Calculated properties

| compound | symmetry | method | remark | enthalpy of formation [eV atom⁻¹] |
|---|---|---|---|---|
| hexagonal SrIr3Ga2 | P6/mmm | HSE | doubtful: it includes the strain energy of another functional's geometry | -0.58 |